Ba2MgSi2O7 (P-421m) by DFT (r2SCAN) → distance to the next valence band 0.00 eV
ordered RbMg₀.₅Zn₀.₅Cl₃ (R3̄m) by r²SCAN+rVV10 → distance to the next valence band 0.03 eV
ordered W₀.₇₅Mo₀.₂₅Se₁.₅S₀.₅ (P3m1) by r²SCAN+rVV10 → distance to the next valence band 0.06 eV
C₂₀H₁₀Br₂N₂ (C2/c) by r²SCAN+rVV10 → distance to the next valence band 0.00 eV
Er₂H₂I₃Cl (P3m1) by r²SCAN+rVV10 → distance to the next valence band 0.00 eV
CeAg₂ZnF₈ (P1̄) by DFT (r2SCAN) → distance to the next valence band 0.00 eV
KCa₂BiCl₈ (P2/m) by r²SCAN+rVV10 → distance to the next valence band 0.10 eV
Fr₂NaYCl₆ (Fm3̄m) by r²SCAN+rVV10 → distance to the next valence band 0.00 eV
Tl2Ti(BO3)2 (R-3m) by r²SCAN+rVV10 → distance to the next valence band 0.36 eV
Ca₄BiNTe (Cmcm) by r²SCAN+rVV10 → distance to the next valence band 0.00 eV
MgGa2S4 (C2/c) by DFT (r2SCAN) → distance to the next valence band 0.11 eV
CaYCuTe2Se (Cmcm) by r²SCAN+rVV10 → distance to the next valence band 0.04 eV